DFT results

compound  space group  theory  remark  result
orthorhombic InTiWN₂  Cmcm  r2SCAN meta-GGA  -  magnetic moment 0.00 μB per atom
monoclinic MnInO(AsO₄)  P2₁/c  r²SCAN+U+rVV10  -  average volume per atom 12.6 A^3/atom
monoclinic ordered In₀.₅Ga₀.₅Se  Pm  r²SCAN+rVV10  -  shear modulus 17 GPa; Young's modulus E 43 GPa
tetragonal WMn₃Al₄Si₄  P4/nmm  r2SCAN meta-GGA  -  magnetic moment 0.00 μB per atom
tetragonal HgBeSe₂  I-42d  G0W0 with the Wannier-Mott model (from r²SCAN)  with the binding by the Wannier-Mott model  theoretical optical gap E_opt from G_0W_0 plus the Bethe-Salpeter equation 2.09 eV
Ti4AlC3  P63/mmc  r2SCAN meta-GGA  -  bulk modulus 183 GPa
triclinic Mg₃MoN₄  P-1  r2SCAN meta-GGA  -  formation energy from the elements -0.91 eV per atom
hexagonal MnRhGe  P6₃/mmc  r2SCAN meta-GGA  -  volumetric mass density 8.86 g/cm3; decomposition energy (negative if stable) 69 meV/atom; cohesive energy Ec 4.65 eV per atom; DOS at EF 0.42 per eV per atom
monoclinic Ag₅TiS₄  Cm  r²SCAN+rVV10  -  formation energy from the elements -0.47 eV per atom
MnSi2  P4/mmm  r2SCAN meta-GGA  -  formation energy from the elements -0.19 eV per atom
orthorhombic Pt₂WO₅  Pmma  r2SCAN meta-GGA  -  magnetic moment 0.00 μB per atom
monoclinic Ti₈C₃N₂  C2/m  r2SCAN meta-GGA  -  shear modulus 117 GPa; Young's modulus E 288 GPa